DFT results

r2SCAN meta-GGA predicts that an O vacancy holding two H (charge +1; as two H on metals; the missing O was bonded to 1 In and 3 Ga; nearest metals Ga at 2.1 Å, Ga at 2.3 Å, In at 2.3 Å, Ga at 2.9 Å and In at 3.6 Å) in amorphous In-Ga oxide (In:Ga = 1:5) (remark: not checked against measurements; a learned potential made the glass; the structure isn't a minimum in HSE06; this form is never the stable one in HSE06) has a standard deviation of the whole ESR pattern from In, Ga and H hyperfine splittings of 23.0 mT, a standard deviation of the whole ESR pattern from In, Ga and H hyperfine splittings (without the nucleus that adds most) of 8.1 mT and a participation ratio of the spin (as a share of a cell of about 180 atoms) of 0.020.

HSE06 ΔSCF gives a Si atom (bonded to 2 O at 1.64 to 1.68 Å, 1 N at 1.76 Å and 1 C at 1.92 Å; 1.8 Å from the defect's centre; 2.2 Å into the amorphous SiO2 from the interface at the Si face (0001) of 4H-SiC) at an O vacancy (charge +2; 2.0 Å into the amorphous SiO2 from the interface at the Si face (0001) of 4H-SiC) in a stack of 4H-SiC with a nitrided SiO2 dielectric on its polar faces (remark: atoms' shifts narrowly missed their lab check; one small model of the interface; atoms move off their sites; the frozen core made Si's shifts 12% too large in test molecules) a core-level Si 2p binding-energy shift (relative to the same atom without the defect) of -0.08 eV.

B2GP-PLYP-D3(BJ)//ωB97X-D3(BJ) predicts that the gas-phase dissociative ionization e⁻ + SiMe2(vinyl) → SiMe(vinyl)⁺ + CH3 + 2 e⁻ (remark: not checked against measurements) has a thermochemical threshold energy at 0 K of 10.19 eV.

harmonic transition-state theory on rev-vdW-DF2 gives CH3NCH2* + O* → CH3NCH* + OH* on W(110) (remark: this method missed its lab check on barriers) a log10 of the forward rate constant in s⁻¹ (200 °C, per site at unit coverages) of -2.7, a log10 of the forward rate constant in s⁻¹ (300 °C, per site at unit coverages) of 0.0, a log10 of the forward rate constant in s⁻¹ (400 °C, per site at unit coverages) of 2.0 and a log10 of the backward rate constant in s⁻¹ (300 °C, per site at unit coverages) of 4.8.

ωB97M-V//r2SCAN+rVV10 gives the reaction Ga* + Cl* + Hhfac(g) → Ga(hfac)* + HCl(g) at a top Ga atom (originally bonded to 3 N and 2 Cl) on GaN(0001), with three Cl for every four top Ga atoms (1.05 nm² slab cell) (remark: not checked against measurements; the polar slab has an unscreened field) a reaction energy of the ligand's uptake of 0.11 eV.

transition-state theory on RPBE//r2SCAN+rVV10 gives the reaction Si-H* + HfI4 → Si-HfI3* + HI (ligand exchange on a hydrogen-ended surface) on H-passivated Si(100)-(2×1), each dimer atom bonded to one H (in-plane supercell area 1.18 nm²) (remark: not checked against measurements) a log10 of the rate of crossing the barrier in s⁻¹ (from the gas at 1 Torr, per free site, 100 °C) of -34.0, a log10 of the rate of crossing the barrier in s⁻¹ (from the gas at 1 Torr, per free site, 200 °C) of -26.6, a log10 of the rate of crossing the barrier in s⁻¹ (from the gas at 1 Torr, per free site, 300 °C) of -21.8 and a log10 of the rate of crossing the barrier in s⁻¹ (from the gas at 1 Torr, per free site, 400 °C) of -18.4.

r2SCAN meta-GGA gives the (Va_Ge–H_i) defect complex in Ge (at the measured lattice, charge -3, C3v symmetry, atom: the defect's H, with 1 Ge as neighbours) (remark: the cell may be too small) an on-site force constant (stiffest axis, with all other atoms held) of 14.9 eV/Å², an on-site force constant (middle axis, with all other atoms held) of 0.73 eV/Å², an on-site force constant (softest axis, with all other atoms held) of 0.70 eV/Å² and a harmonic zero-point energy with H less that with D of 52 meV.

PBEsol on HSE06 geometries predicts that the Cu_i defect in monoclinic HfO2 (P2_1/c) (charge +2, spin 1/2, about Ci symmetry, nucleus: O with 1 Cu at 1.90 Å and 3 Hf at 2.14 to 2.20 Å, 1.9 Å from the atom with the most spin, mean of 2 alike) has an isotropic ¹⁷O hyperfine coupling a of -26.0 MHz, an axial ¹⁷O hyperfine coupling b (A∥ = a + 2b) of -18.8 MHz, a quadrupole coupling eQVzz/h of ¹⁷O of -3.70 MHz and a net spin on the atom (in its Voronoi cell) of 0.112 electrons.